Within r2SCAN+rVV10, Tl₂CdGeTe₄ [I-42m] is found to have a density of 7.24 g/cm³, an energy above competing phases of -14 meV/atom and a cohesive energy of 2.84 eV/atom.